First-principles data

| Formula | System | Theory | Remark | Result |
|---|---|---|---|---|
| In-Zn-O in the amorphous phase (In:Zn at. ratio 1:2) | Zn atom (bonded to 4 O; 2.50 Å from the defect) at interstitial H (charge -1; as a hydroxyl; nearest metals Zn at 2.4 Å, Zn at 2.5 Å, Zn at 2.5 Å, Zn at 2.5 Å and In at 3.1 Å) | LAK on r2SCAN geometries | such values missed their lab check; a learned potential made the glass; it may ionize in a larger cell; metals trap two of the electrons, and in HSE06 such forms are almost never as stable as charge +1; includes a lasting rearrangement of the glass | ⁶⁷Zn C_Q 21.2 MHz |
| amorphous Sc2O3 | one Ne atom, at one cell's bottleneck, in a ring of 4 Sc and 4 O atoms, centred 1.54 Å from the nearest atom of the undisturbed glass, closest contact Ne to Sc 2.23 Å, at the transition state | r2SCAN+rVV10 | a learned potential made the glass; bonds of the glass change | QTAIM charge of Ne -0.08 e; maximum displacement d_max of any glass atom 1.33 Å; host strain energy 1.07 eV |